Computed values

1. BaTiO3 [Amm2]: MACE-MPA-0 (machine-learned potential) E$_f$ -3.2 eV per atom; vs observed: BaTiO3 (P4mm): formation enthalpy -394.8 kcal/mol
2. orthorhombic WMoCo$_5$Ir [#38]: DFT-PBEsol E$_f$ -0.2 eV per atom